Calculated properties

* tetragonal LaTa2Sn2 [I4/mmm]: BEEF-vdW (remark: doubtful: it includes the strain energy of another functional's geometry) formation energy -0.17 eV/atom